At the BEEF-vdW on rescaled rev-vdW-DF2 geometries level, interstitial O in the Pt(111) subsurface (the most weakly bound atom of an adsorbed layer of 10.6 O atoms/nm² (5 per cell), with the others left on the surface, most stable site up to 2.15 Å deep) (remark: the same calculation in rev-vdW-DF2 missed its lab check on pure metals; the layer reconstructs the surface, and other reconstructions may be lower) shows an energy relative to adsorbed O of 0.77 eV.

At the rev-vdW-DF2 level, subsurface oxygen occupying an interstitial position in Si-terminated PtSi(011) (axes b < a < c, 1.3 O atoms/nm², most stable site up to 2.37 Å deep) (remark: this method missed its lab check on pure metals; metastable, as a structure with a displaced host atom lies lower; reference state: metastable, as a structure with a displaced host atom lies lower) shows an energy relative to adsorbed O of 1.47 eV.